Computed values

L12 Fe3Ge, (111) surface plane, 6.2 Å thick; DFT-PBE (remark: doubtful: it includes the strain energy of another functional's geometry); surface energy σ: 1.5 J/m²
Be (space group P63/mmc); DFT-PBE; density of states N(E) averaged over approximately E_F ± 0.2 eV: 0.068 states/eV per atom
orthorhombic strontium monosilicide (space group Cmcm); DFT (LDA); density of states N(E) averaged over approximately E_F ± 0.2 eV: 0.388 states/eV per atom
lutetium bismuthide, (001)-cut slab, thickness ≈ 12 Å; PBE+D3(BJ); density of states N(E) averaged over approximately E_F ± 0.2 eV: 0.126 states/eV per atom